TlCu7S4 (space group P4/n) by r²SCAN -> mean Bader charge on thallium atoms 0.64 e, mean Bader charge on copper atoms 0.41 e, mean Bader charge on sulfur atoms -0.88 e
Y4BTe3 (space group Cmmm) by r²SCAN+rVV10 -> interband imaginary permittivity ε″ at 3 eV 6.8, interband imaginary permittivity ε″ at 5 eV 9.1
Y2FeIn8 (space group P4/mmm) by r²SCAN + SOC -> m_orb(Fe) for M ∥ c 0.073 μB, Fe orbital moment for magnetization along the a axis 0.082 μB
C10H16Br6In2P2 (space group Pm) by r²SCAN+rVV10 -> phosphorus electric field gradient (V_zz) -5.36 ×10²¹ V/m², EFG asymmetry parameter η at the P site 0.42
Ca4Rh2Ag (space group I4/mmm) by r²SCAN -> Ca 3d partial density of states at the Fermi level per eV per Ca atom 0.35, Rh 4d partial density of states at the Fermi level per eV per Rh atom 0.30, Ag 4d partial density of states at the Fermi level per eV per Ag atom 0.021
PbPtCl6 (space group R-3m) by r²SCAN+rVV10 shifted to the HSE06 gap -> long-wavelength limit of the optical refractive index n_∞ 2.21, ion-clamped dielectric constant 4.90, real part of the complex refractive index at 589 nm 2.36, Δn(λ → ∞) 0.205, birefringence Δn at 589 nm 0.233, photon energy at which the direct absorption coefficient reaches 1 μm⁻¹ 2.79 eV
C2H8NO2P (space group P21/c) by r²SCAN+rVV10 -> electron effective mass m_e* at 25° to [10−1] 0.57 m_e, electron effective mass m_e* along the b direction 0.98 m_e, electron effective mass m_e* at 17° to [101] 1.7 m_e
SrPdPtO6 (space group P312) by r²SCAN -> Pt–O nearest-neighbor distance 1.96 Å, Pd–O nearest-neighbor distance 1.98 Å, Sr–O nearest-neighbor distance 2.52 Å